Simulation summary

Task: estimate the CCSD(T)//ωB97X-D3(BJ) result for the gas-phase ion-pair formation e⁻ + AsCl2(NHMe) → AsCl(NHMe)⁺ + Cl⁻ + e⁻ (remark: not checked against measurements).
Answer: thermodynamic threshold energy at 0 K 6.80 eV

Task: estimate the GGA-PBEsol result for B on a Si site at the Σ5 (310)[001] symmetric tilt grain boundary of CaF2-type CoSi2 (1 solute atom per 0.89 nm²) (remark: not checked against measurements).
Answer: E_seg at the most stable segregation site, relative to a substitutional site in bulk CoSi2 (negative if bound) -1.69 eV